First-principles data

With RPBE+D3, we obtain for cubic InLi2La (space group Fm-3m) a near-Fermi-level density of states (DOS, window half-width ≈ 0.2 eV) of 0.289 states/eV per atom and an average v_F of 3.775 10⁵ m/s.

With B3LYP, we obtain for trigonal AlIn2Sc3N6 (space group P3m1) a computed minimum direct band gap of 3.014 eV.